First-principles data

Ta2Se3 [P2_1/m, #11] by DFT-r2SCAN => volume 20.4 Å³ per atom